Simulation summary

1. tetragonal ordered Ga<sub>0.5</sub>Al<sub>0.5</sub>As (I-42d), on the lattice of GaAlP2: r²SCAN average nearest-neighbor distance 2.367 Å, average of the 4 shortest interatomic distances from the As site 2.367 Å
2. tetragonal intermetallic CrNi<sub>2</sub>Ag (P4/mmm): r2SCAN+SOC near-Fermi-level density of states (DOS, window half-width ≈ 0.2 eV) 0.850 states/eV per atom, mean Fermi velocity ⟨v<sub>F</sub>⟩ 3.334 10⁵ m/s
3. trigonal Bi<sub>4</sub>S<sub>3</sub>OCl<sub>4</sub> (P3m1): DFT-LDA harmonic mean of the directional hole effective masses 0.687 m_0
4. cubic intermetallic MgZnIn (F-43m): r²SCAN near-Fermi-level density of states (DOS, window half-width ≈ 0.2 eV) 0.323 states/eV per atom, mean Fermi velocity ⟨v<sub>F</sub>⟩ 11.12 10⁵ m/s, unscreened plasma energy averaged over polarisation directions 7.266 eV, direction-averaged ρλ 11.27 10⁻¹⁶ Ω m²
5. trigonal ordered Hf<sub>0.5</sub>Zr<sub>0.5</sub>SeTe (P3m1): optB88-vdW formation energy per atom -1.22 eV per atom
6. BeCdHg3S5 (R3m): GGA-PBEsol (remark: without LO-TO splitting) highest-frequency Γ mode without LO–TO splitting 603 1/cm
7. rhombohedral strontium bismuth aluminum oxide SrBi<sub>2</sub>Al<sub>2</sub>O<sub>7</sub> (R32): GGA-PBEsol formation energy per atom -2.26 eV per atom
8. VWB4 (Immm): r²SCAN (remark: without LO-TO splitting) highest-frequency Γ mode without LO–TO splitting 884 1/cm
9. cubic intermetallic RuPdGaAl (F-43m): GGA-PBEsol Debye temperature from elastic constants 391.2 K
10. Ca3AuN (No. 221), +2.4% axial strain along [001] at fixed cross-section: MS-PBEl near-Fermi-level density of states (DOS, window half-width ≈ 0.2 eV) 0.546 states/eV per atom, E<sub>strained</sub> − E<sub>unstrained</sub> 4.021 meV per atom, uniaxial tensile stress (negative in compression) 2.332 GPa
11. orthorhombic BaSr<sub>3</sub>SbBr<sub>5</sub> (Imm2), -2.4% biaxial strain in the (010) plane: DSH calculated smallest direct gap 2.737 eV
12. orthorhombic AlB<sub>2</sub>N<sub>3</sub> (Imm2), -0.5% uniaxial strain along [010]: optPBE-vdW calculated bandgap 3.30 eV
13. orthorhombic ordered Ba<sub>0.5</sub>Sr<sub>0.5</sub>PtGe<sub>3</sub> (Amm2), -0.5% uniaxial strain along [001]: r²SCAN near-Fermi-level density of states (DOS, window half-width ≈ 0.2 eV) 0.319 states/eV per atom
14. tetragonal Cs<sub>2</sub>BaMgI<sub>2</sub>Br<sub>4</sub> (I4/mmm): GGA-PBEsol min. optical phonon freq. at Γ (imag. as negative) -30.98 1/cm, ε<sub>∞</sub> (isotropic average) 3.284, directionally averaged long-wavelength refractive index 1.812, double refraction (n<sub>e</sub> − n<sub>o</sub>) 0.036
15. tetragonal magnesium aluminum selenide MgAl<sub>2</sub>Se<sub>4</sub> (P-42m): PET-OMAD-S (machine-learned potential) elastic stiffness constant C<sub>44</sub> 21.79 GPa, Hill-averaged Poisson ratio 0.293, longitudinal acoustic velocity (polycrystalline average) 4.191 km/s, transverse sound velocity v<sub>t</sub> of the polycrystalline aggregate 2.266 km/s, Debye temperature from elastic constants 258.3 K
16. NbGeAs (I4mm): r2SCAN+SOC near-Fermi-level density of states (DOS, window half-width ≈ 0.2 eV) 0.431 states/eV per atom, mean Fermi velocity ⟨v<sub>F</sub>⟩ 6.245 10⁵ m/s